First-principles data

Calculations on monoclinic Sr2CrMoO6 (P21/c) with r2SCAN+U yield a chromium site moment of 2.31 μ_B and a molybdenum site moment of -0.48 μ_B.
Calculations on rhombohedral Ba6NiAgAu2 (R3) with DFT-r2SCAN yield an average Bader volume of Ba of 40.1 Å³, an average Bader volume of Ni of 41.8 Å³, an average Bader volume of Ag of 49.0 Å³ and an average Bader volume of Au of 48.6 Å³.
With r2SCAN+rVV10 shifted to the HSE06 gap, we obtain for BiInSn2S5 (Cmc21) a refractive index extrapolated to infinite wavelength of 3.28, an electronic contribution to the dielectric constant of 10.8, a refractive index n (λ = 589 nm) of 4.09, a birefringence Δn at long wavelengths of 0.250, a Δn(589 nm) of 0.828 and an absorption threshold for vertical transitions at α = 1 μm⁻¹ of 1.79 eV.
Calculations on monoclinic Ti4Ni3Pd2 (C2/m) with DFT-r2SCAN yield an elastic stiffness constant C11 of 253 GPa, an elastic stiffness constant C12 of 142 GPa, an elastic stiffness constant C13 of 127 GPa, an elastic stiffness constant C22 of 200 GPa, an elastic stiffness constant C23 of 162 GPa and an elastic stiffness constant C33 of 218 GPa.
With r2SCAN+rVV10, we obtain for orthorhombic Sr2InGaTe5 (Cmc21) a CBM effective mass of 0.38 m0.
Calculations on tetragonal RbCaBrCl2 (P4mm) with r2SCAN+rVV10 yield a CBM effective mass of 0.42 m0.
Calculations on orthorhombic MnPd2Te2 (Ibam) with DFT-r2SCAN yield an average net Bader charge per Mn atom of 0.83 e, an average net Bader charge per Pd atom of -0.24 e and an average net Bader charge per Te atom of -0.17 e.
With DFT-r2SCAN, we obtain for tetragonal BaIr2P2 (I4/mmm) an elastic stiffness constant C11 of 245 GPa, an elastic stiffness constant C12 of 109 GPa, an elastic stiffness constant C13 of 54.0 GPa, an elastic stiffness constant C33 of 133 GPa, an elastic stiffness constant C44 of 31.6 GPa and an elastic stiffness constant C66 of 123 GPa.